HfAuAl (space group P-62m, No. 189) was studied in v2-sregTM, where its calculated bandgap equals 0.00 eV.

Within HSE03, InAl3As2Sb2 (space group P3m1, No. 156) is found to have a calculated bandgap of 0.27 eV.

Within HSE, Ti4CoIr3As4 (space group P-43m) is found to have a calculated bandgap of 1.88 eV.

Within HSE, Fe4Pd3Ni(010) surface (space group C2/m, No. 12) (6.8 Å slab) is found to have a calculated bandgap of 0.00 eV.